Calculated properties

| Formula | Method | Remark | Result |
|---|---|---|---|
| a single Na adatom on bare GaN(10-10) | transition-state theory on HSE06//r2SCAN+rVV10 | the same calculation in r2SCAN+rVV10 missed its lab check on barriers; the prefactor is assumed, and may be tenfold off; only a scale, as the barrier is under 3 kT | jump rate per path along the easiest diffusion direction at 400 °C 8.4e+11 s⁻¹ |
| single carbon adatom on a bare ZrN(100) surface | transition-state theory on r2SCAN+rVV10 | this method missed its lab check on barriers; the program warned about an electronic state | jump rate per path along the easiest diffusion direction at 25 °C 1.6e-22 s⁻¹; jump rate per path along the easiest diffusion direction at 100 °C 1.4e-15 s⁻¹; jump rate per path along the easiest diffusion direction at 250 °C 1.3e-07 s⁻¹; jump rate per path along the easiest diffusion direction at 400 °C 0.0032 s⁻¹ |
| a single Ga adatom on monolayer 1T-ZrS2 | transition-state theory on rev-vdW-DF2 with r2SCAN+rVV10's prefactor | the same calculation in r2SCAN+rVV10 missed its lab check on barriers; only a scale, as the barrier is under 3 kT | jump rate per path along the easiest diffusion direction at 250 °C 1e+11 s⁻¹; jump rate per path along the easiest diffusion direction at 400 °C 1.9e+11 s⁻¹ |
| lone Na ad-atom on Au(100) | transition-state theory on RPBE with r2SCAN+rVV10's prefactor | the same calculation in r2SCAN+rVV10 missed its lab check on barriers | jump rate per path along the easiest diffusion direction at 25 °C 1.6e+09 s⁻¹; jump rate per path along the easiest diffusion direction at 100 °C 7.2e+09 s⁻¹; jump rate per path along the easiest diffusion direction at 250 °C 3.9e+10 s⁻¹; jump rate per path along the easiest diffusion direction at 400 °C 1e+11 s⁻¹ |
| lone Cu ad-atom on Zn(0001) | transition-state theory on r2SCAN+rVV10 | this method missed its lab check on barriers; only a scale, as the barrier is under 3 kT | jump rate per path along the easiest diffusion direction at 25 °C 8.7e+11 s⁻¹; jump rate per path along the easiest diffusion direction at 100 °C 1.1e+12 s⁻¹; jump rate per path along the easiest diffusion direction at 250 °C 1.3e+12 s⁻¹; jump rate per path along the easiest diffusion direction at 400 °C 1.5e+12 s⁻¹ |
| Na/NiSi(010) (single adatom, clean surface, Pnma setting with b shortest) | transition-state theory on RPBE with r2SCAN+rVV10's prefactor | the same calculation in r2SCAN+rVV10 missed its lab check on barriers; the thin slab distorts; the surface is metastable, as it has a lower form; only a scale, as the barrier is under 3 kT | jump rate per path along the easiest diffusion direction at 400 °C 1.2e+11 s⁻¹ |
| single Cu adatom supported on a WS₂ monolayer sheet | transition-state theory on HSE06//r2SCAN+rVV10 with r2SCAN+rVV10's prefactor | the same calculation in r2SCAN+rVV10 missed its lab check on barriers | jump rate per path along the easiest diffusion direction at 25 °C 7e+10 s⁻¹; jump rate per path along the easiest diffusion direction at 100 °C 1.6e+11 s⁻¹ |
| single Zn adatom supported on a WSe₂ monolayer sheet | transition-state theory on rev-vdW-DF2 with r2SCAN+rVV10's prefactor | the same calculation in r2SCAN+rVV10 missed its lab check on barriers; only a scale, as the barrier is under 3 kT | jump rate per path along the easiest diffusion direction at 25 °C 3.5e+11 s⁻¹; jump rate per path along the easiest diffusion direction at 100 °C 3.9e+11 s⁻¹; jump rate per path along the easiest diffusion direction at 250 °C 4.4e+11 s⁻¹; jump rate per path along the easiest diffusion direction at 400 °C 4.7e+11 s⁻¹ |